r²SCAN-L run on YMn2B2 (I4/mmm) finished: DOS within ~0.2 eV of EF = 0.623 states/eV per atom, spin polarization near EF = 26.63 %, maximum local spin moment = 1.075 μ_B
r²SCAN+SOC run on La5As4Bi (I4/mmm), (110) surface plane, 12.4 Å thick film finished: DOS within ~0.2 eV of EF = 0.059 states/eV per atom
LDA run on L12 TaIr3 (Pm-3m), (311) surface, 5.9 Å film finished: DOS within ~0.2 eV of EF = 1.091 states/eV per atom
r²SCAN+rVV10 run on NbCoP (Pnma), (010) surface, 5.4 Å film finished: DOS within ~0.2 eV of EF = 0.914 states/eV per atom
r²SCAN run on Cu2InSn (Pmmn), (001) surface plane, 21.3 Å thick film finished: DOS within ~0.2 eV of EF = 0.356 states/eV per atom
PBEsol run on FeIr2 (C2/m), (001) surface plane, 12.1 Å thick film (remark: not the ground state) finished: DOS within ~0.2 eV of EF = 1.274 states/eV per atom, spin polarization near EF = -0.41 %, maximum local spin moment = 2.672 μ_B
v2-sregTM run on Sr2AgGa (P4/mmm), (110) surface plane, 10.8 Å thick film (remark: doubtful) finished: DOS within ~0.2 eV of EF = 0.696 states/eV per atom
HSE12s run on CaCo2BP (I4mm), (100) surface plane, 3.6 Å thick film finished: DOS within ~0.2 eV of EF = 0.376 states/eV per atom